Calculated properties

Crystal  Symmetry  System  Theory  Remark  Result
MgSn4Te5  C2/m, monoclinic  neutral tellurium monovacancy (site 2 of 3), calculated in a cell of 30 atoms  HSE06 hybrid DFT  -  calculated largest eigenvalue gap in the neighborhood of the Fermi level 0.326 eV; calculated E_LUMO − E_HOMO 0.326 eV
ordered K0.5Na0.5GeAs  P3m1, trigonal  (11-20) face, 7.6 Å thin film  DFT (PBEsol)  -  γ_surf 0.50 J/m2
silicon carbide  P3m1, trigonal  rhodium replacing silicon (site 5 of 5), 1 out of 20  DFT (PBEsol)  doubtful  M_tot per cell 0.260 μ_B; maximum site-projected spin moment 0.097 μ_B
ordered Ta0.75Nb0.25Mo  P4/mmm, tetragonal  -  GAM  -  electronic DOS in a window of about ±0.4 eV centered on the Fermi energy 0.864 states/eV per atom
Ti2GaC MAX phase  P63/mmc, hexagonal  (11-20) face, 6.1 Å thin film  DFT (PBEsol)  -  WF 3.25 eV
CrRh5  P-62m, hexagonal  -  r²SCAN+rVV10  -  electronic DOS in a window of about ±0.2 eV centered on the Fermi energy 1.109 states/eV per atom
Au2SnBi  P-6m2, hexagonal  silicon replacing bismuth, 1 out of 8  DFT (PBEsol)  -  energy of substitution 0.31 eV
ordered GaTe0.25Se0.75  P21/m, monoclinic  neutral gallium self-interstitial, 32-site supercell, all Δμ = 0 relative to the elemental phases  rVV10  -  formation enthalpy 1.05 eV
ordered GaSi0.5Ge0.5O3  P31m, trigonal  -  HSE06 hybrid DFT  -  excess enthalpy over a mechanical mixture of P-31m GaGeO3 and P-31m GaSiO3 -12.47 meV atom⁻¹
Zr3TaS8  R-3m, rhombohedral  -  r²SCAN+rVV10+SOC  -  electronic DOS in a window of about ±0.4 eV centered on the Fermi energy 0.321 states/eV per atom
indium sulfide  Pbam, orthorhombic  two-dimensional structure, layer number N = 1  rVV10  -  hole effective mass (harmonic mean over directions) 0.677 m_0
wurtzite-stannite copper cadmium germanium sulfide  Pmn21, orthorhombic  bismuth replacing germanium, 1 out of 4  r²SCAN+SOC  -  energy of substitution 1.81 eV
FeCo2S4  I41/amd, tetragonal  neutral iron-on-cobalt antisite, calculated in a cell of 28 atoms  r2SCAN meta-GGA  -  electronic DOS in a window of about ±0.4 eV centered on the Fermi energy 0.769 states/eV per atom
Mg2Zn5S7  R3m, rhombohedral  neutral magnesium monovacancy (site 2 of 2), calculated in a cell of 42 atoms  r2SCAN meta-GGA  -  mean outward NN displacement Δr around the defect -0.051 Å; largest displacement magnitude among host-lattice atoms 0.070 Å
Ir8AgPtCu2  Imm2  -  PET-OMat-S (machine-learned potential)  -  ΔHf 0.22 eV per atom
KCN  Cc  (010) surface, 4.4 Å film  HSE06 hybrid DFT  -  CBM depth below vacuum 0.62 eV
Y2RuAgC  P4/mmm, tetragonal  -  r²SCAN+SOC  -  electronic DOS in a window of about ±0.4 eV centered on the Fermi energy 0.436 states/eV per atom
CsKMgPb  P21/m, monoclinic  -  HSE06 hybrid DFT  -  calculated largest eigenvalue gap in the neighborhood of the Fermi level 0.298 eV; calculated E_LUMO − E_HOMO 0.298 eV
Pd2GeSi  P4mm  (110) surface, 19.3 Å film  r2SCAN meta-GGA  -  WF 4.68 eV
Zn3Mo2O9  P21/m  S substituting for O (site 5 of 7), 1 in 36  DD-r²SCANH  doubtful: the step to a band edge, which was taken from another method's bands, may not hold here  calculated largest eigenvalue gap in the neighborhood of the Fermi level 5.296 eV; calculated E_LUMO − E_HOMO 5.296 eV
Sc6NiGa2  P-62m  neutral Sc vacancy (14-fold site), 27-atom cell, from the pure elements  PET-OMat-S (machine-learned potential)  -  formation enthalpy 1.65 eV
MgCdZn2O4  R3m  neutral Cd vacancy, 32-atom cell  r2SCAN meta-GGA  -  mean outward NN displacement Δr around the defect 0.117 Å; largest displacement magnitude among host-lattice atoms 0.125 Å
Zn3STe2  Cc, monoclinic  -  PET-MAD-S 1.6 (machine-learned potential)  -  atomic volume 25.2 Å3/atom
HfCo4Ge6  I-42m, tetragonal  (001) face, 8.5 Å thin film  HSE06 hybrid DFT  -  WF 5.02 eV